r²SCAN+rVV10 run on ZnAg₂Br₄ in Fd3̄m finished: rise of pressure for each kelvin at fixed volume and 300 K by r2SCAN = 1.92 MPa/K